Computed values

HSEsol gives tetragonal AuLa15O24 [I4/m, tetragonal] a net magnetization of 0.00 Bohr magnetons per atom.